DFT results

Task: estimate the r2SCAN result for substitutional Ta on the Cu sublattice at the (211) twin boundary of θ-CuAl2 (solute coverage 1.36 atoms/nm²) (remark: may include another fault beside the boundary; a lower, rearranged form isn't counted).
Answer: shortest Ta-Cu distance 2.51 Å, shortest Ta-Al distance 2.58 Å and expansion normal to the boundary, relative to the clean one 0.06 Å